1. TaN (P6̄m2), structure type WC, uniaxial strain ⊥ (0001), laterally clamped: DFT-r2SCAN (remark: past the first instability in r2SCAN) true stress in tension at 15% strain 85.9 GPa, true stress in tension at 18% strain 95.4 GPa, true stress in tension at 21% strain 103.0 GPa, true stress in tension at 24% strain 108.8 GPa, true stress in tension at 27% strain 113.1 GPa, true stress in tension at 30% strain 116.0 GPa
2. Nb (Im3̄m), tensile axis ∥ [110], all other σij = 0: DFT-r2SCAN (remark: the structure may change to another form before the highest stress; past the first instability in r2SCAN) true stress in tension at 45% strain 27.8 GPa